Calculated properties

At the r2SCAN meta-GGA level, NiCuTe in F-43m (at 10 GPa) shows a lowest zone-centre optic mode frequency (negative when imaginary) of 146.4 cm-1.